Within GGA-PBEsol, Cd₃Hg₃Se₂Te₂S₂ [#8] is found to have a Hill-averaged shear modulus G_H of 14.19 GPa, an E_Hill of 38.85 GPa, a highest zone-center phonon frequency of the computed cell of 271.4 cm-1, a mixing energy relative to Cd₃Hg₃Se₂Te₄ and Cd₃Hg₃Se₂S₄ in the Cm structure of 10.95 meV/atom, an isotropic Poisson ratio (VRH) of 0.369 and a polycrystalline longitudinal elastic wave velocity v_l of 3.184 km s⁻¹.